With r2SCAN with HSE06 band edges, we obtain for an O vacancy defect in Na8Si7O18 (R-3m, No. 166) (site multiplicity 18, Wyckoff letter h, frac. coords 0.08 0.92 0.09) (remark: The perfect crystal gains by a distortion that a defect or a carrier set off in another calculation, so it is probably unstable at 0 K, and these numbers are for the undistorted form) an unpaired-electron count n_unp at a net charge of +2 of 0.00, an unpaired-electron count n_unp at a net charge of +1 of 1, an unpaired-electron count n_unp at a net charge of 0 of 0.00 and an unpaired-electron count n_unp at a net charge of -1 of 1.
Calculations on O at the F position in AgBiF4 (silver bismuth fluoride) (P4/mmm, No. 123) with r2SCAN with HSE06 band edges (remark: further charges may be stable) yield an unpaired-electron count n_unp at a net charge of 0 of 1 and an unpaired-electron count n_unp at a net charge of -1 of 0.00.
Calculations on Nb at the Hf position in Hf2N2S (Immm, No. 71) with r2SCAN with HSE06 band edges yield an unpaired-electron count n_unp at a net charge of +1 of 0.00, an unpaired-electron count n_unp at a net charge of 0 of 1, an unpaired-electron count n_unp at a net charge of -1 of 2 and an unpaired-electron count n_unp at a net charge of -3 of 0.00.
Calculations on Si at the Al position in K2LiAlP2 (potassium lithium aluminum phosphide) (Ibam, No. 72) with r2SCAN with HSE06 band edges yield an unpaired-electron count n_unp at a net charge of +1 of 0.00, an unpaired-electron count n_unp at a net charge of 0 of 1 and an unpaired-electron count n_unp at a net charge of -1 of 0.00.
With r2SCAN with HSE06 band edges, we obtain for N at the O position in silver monofluorophosphate (C2/c, No. 15) (Wyck. 8f, x/a = 0.18, y/b = 0.34, z/c = 0.32) (remark: further charges may be stable) an unpaired-electron count n_unp at a net charge of 0 of 1 and an unpaired-electron count n_unp at a net charge of -1 of 0.00.
With r2SCAN with HSE06 band edges, we obtain for Pt at the In position in indium gallium zinc oxide (R3m, No. 160) (remark: further charges may be stable) an unpaired-electron count n_unp at a net charge of +1 of 0.00 and an unpaired-electron count n_unp at a net charge of 0 of 1.
With r2SCAN with HSE06 band edges, we obtain for a Ti interstitial in orthorhombic calcium titanate (remark: further charges may be stable; By its imaginary polar vibration the perfect crystal would distort at 0 K, and these numbers are for the undistorted form) an unpaired-electron count n_unp at a net charge of +4 of 0.00 and an unpaired-electron count n_unp at a net charge of +3 of 1.
With r2SCAN with HSE06 band edges, we obtain for La at the Ca position in Ca4P6O19 (P-1, No. 2) (2i position, fractional coordinates 0.19, 0.01, 0.63) an unpaired-electron count n_unp at a net charge of +1 of 0.00, an unpaired-electron count n_unp at a net charge of -1 of 0.00, an unpaired-electron count n_unp at a net charge of -2 of 1 and an unpaired-electron count n_unp at a net charge of -3 of 0.00.
With r2SCAN with HSE06 band edges, we obtain for Co at the Zr position in PZT 50/50 (P4mm, No. 99) (remark: further charges may be stable) an unpaired-electron count n_unp at a net charge of +1 of 2, an unpaired-electron count n_unp at a net charge of -1 of 4, an unpaired-electron count n_unp at a net charge of -2 of 3 and an unpaired-electron count n_unp at a net charge of -3 of 2.
With r2SCAN+rVV10 with HSE06 band edges, we obtain for Ga on Ge's site in Ge2SeS (P21/m) (site 2e at 0.36 0.25 0.88) an unpaired-electron count n_unp at a net charge of +1 of 0.00, an unpaired-electron count n_unp at a net charge of 0 of 1 and an unpaired-electron count n_unp at a net charge of -1 of 0.00.
With r2SCAN with HSE06 band edges, we obtain for P at the Si position in pyrope garnet Al2Mg3Si3O12 an unpaired-electron count n_unp at a net charge of +1 of 0.00, an unpaired-electron count n_unp at a net charge of 0 of 1 and an unpaired-electron count n_unp at a net charge of -1 of 0.00.
With r2SCAN+rVV10 with HSE06 band edges, we obtain for a Te vacancy defect in Ge4TeSe3 (Pmn2_1, No. 31) (remark: further charges may be stable; By its imaginary polar vibration the perfect crystal would distort at 0 K, and these numbers are for the undistorted form) an unpaired-electron count n_unp at a net charge of +1 of 1 and an unpaired-electron count n_unp at a net charge of 0 of 0.00.